Simulation summary

Q: What does HSE06 give for rhombohedral Mg3Li2GeSi [R3m]?
A: The total magnetic moment per atom is 0.00 μB/atom.

Task: estimate the PBE result for cubic Zn2UPa [F-43m].
Answer: total magnetic moment per atom 1.05 μB/atom

Task: estimate the PBE result for orthorhombic Hf2CoO5 [Cmcm].
Answer: total magnetic moment per atom 0.00 μB/atom

Q: What does r2SCAN give for Ni16Nb6Si7 G phase?
A: The total magnetic moment per atom is 0.00 μB/atom.

Q: What does r2SCAN give for monoclinic BiAcRa2O6 [P21]?
A: The total magnetic moment per atom is 0.00 μB/atom.

Task: estimate the r2SCAN result for rhombohedral Ni6Co9Fe2Y2 [R-3m].
Answer: total magnetic moment per atom 1.24 μB/atom

Task: estimate the r2SCAN result for Pd5SnSi [P4/mmm].
Answer: total magnetic moment per atom 0.00 μB/atom

Q: What does PBE give for tetragonal Pb2SiO4 (dilead silicate) [P-421m]?
A: The total magnetic moment per atom is 0.00 μB/atom.

Task: estimate the r2SCAN result for tetragonal Ni2USi3 [I4/mmm].
Answer: total magnetic moment per atom 0.00 μB/atom

Q: What does r2SCAN give for tetragonal BaLi2F4 [I422]?
A: The total magnetic moment per atom is 0.00 μB/atom.

Task: estimate the r2SCAN result for orthorhombic ZnScSi [Pnma].
Answer: total magnetic moment per atom 0.00 μB/atom

Q: What does r2SCAN give for Mn2NiSi6 [Cmmm]?
A: The total magnetic moment per atom is 0.00 μB/atom.